DFT results

The point defect V<sub>Se</sub><sup>0</sup> in CdZn<sub>2</sub>S<sub>2</sub>Se (P6<sub>3</sub>mc) (48-site supercell) was studied in hybrid DFT (HSE06), where its calculated largest energy gap near the Fermi level equals 1.933 eV and its calculated energy gap between occupied and unoccupied states equals 1.933 eV.